SrCaTi2O6 [P4/mmm]
functional: revPBE
remark: doubtful: it includes the strain energy of another functional's geometry
ΔEf: -3.2 eV atom⁻¹

Co23B3C3 [R3m]
functional: PBE
ΔEf: 0.0 eV atom⁻¹

Ba4 Cr3 O12 Ti1 [Cmmm]
functional: PBE+U
ΔEf: -2.8 eV atom⁻¹

Ge5 Si4 Sn1 [R3m]
functional: MACE-MPA-0 (machine-learned potential)
ΔEf: 0.1 eV atom⁻¹

tetragonal SrZrO3 [I4/mcm]
functional: LDA
remark: doubtful: it includes the strain energy of another functional's geometry
ΔEf: -3.6 eV atom⁻¹
lab value: SrZrO3 (Pnma): formation enthalpy = -1767.3 kJ/mol (298 K)

Hg3 S3 Se2 Zn2 [Cm]
functional: PET-OMat-S (machine-learned potential)
ΔEf: -0.4 eV atom⁻¹

Nb2 S1 Si1 [Imm2]
functional: revTPSS
remark: doubtful: it includes the strain energy of another functional's geometry
ΔEf: -0.8 eV atom⁻¹

Al1 N1
functional: PBEsol
ΔEf: -1.5 eV atom⁻¹
lab value: formation enthalpy = -318.2 kJ/mol (hexagonal)

As1 B3 Ga1 N3 [Pmm2]
functional: MS2
remark: doubtful: it includes the strain energy of another functional's geometry
ΔEf: -0.2 eV atom⁻¹

Ba1 S3 Zr1 [P63/mmc]
functional: PBEsol
ΔEf: -1.8 eV atom⁻¹

B4 C4 Sr1 Zr1 [P4/m]
functional: PBEsol
ΔEf: -0.3 eV atom⁻¹

Ba1 Fe2 O6 Ti1 [R3]
functional: PBEsol
ΔEf: -2.1 eV atom⁻¹

Bi2 Pd3 S2 [C2/m]
functional: SevenNet-0 (machine-learned potential)
ΔEf: -0.4 eV atom⁻¹

La2 N1 P1 [R-3m]
functional: PBE
ΔEf: -1.3 eV atom⁻¹

Ag4 As2 Ca1 [R-3m]
functional: MACE-MPA-0 (machine-learned potential)
ΔEf: -0.3 eV atom⁻¹

Ge2 Pd2 Ru3 Si3 [Cmmm]
functional: AM05
remark: doubtful: it includes the strain energy of another functional's geometry
ΔEf: -0.4 eV atom⁻¹